rhombohedral Mg6ZnS7 (magnesium zinc sulfide) (R-3m) ((0001) in-plane biaxial strain of -2.25%) was studied in HSE06 hybrid DFT, where its calculated energy band gap equals 2.85 eV.